Calculated properties

MgCdSe2 (Pmc21); DD-r²SCANH; calculated largest energy gap near the Fermi level: 3.254 eV; calculated ε(lowest unoccupied) − ε(highest occupied): 3.254 eV
HfTiMoNi (F-43m); r2SCAN; a-axis lattice constant: 6.302 Å; calculated density: 10.11 g/cm^3; average nearest-neighbor distance ⟨d_NN⟩: 2.729 Å; minimum interatomic distance: 2.729 Å
HfTiSnS6 (P3m1), V substituting for Hf, 1 in 4; r²SCAN+D3(BJ) (remark: doubtful: the run may have ended in a false, metastable or unconverged electronic or spin state); calculated ε(lowest unoccupied) − ε(highest occupied): 0.000 eV
MoPt2Ag (P4/mmm), (110) slab, film 3.9 angstroms in thickness; PBEsol (remark: doubtful); electronic DOS in a window of about ±0.2 eV centered on the Fermi energy: 1.065 states/eV per atom